Compound, Space group, Theory, Width of hyperbolic range [eV], Mean interband ε2 from 800 to 2500 nm
Y2Rh5InSi2, P4/mbm, r²SCAN, 0.00, 31
La4Mg3Ni2, P2/m, r²SCAN, 0.00, 40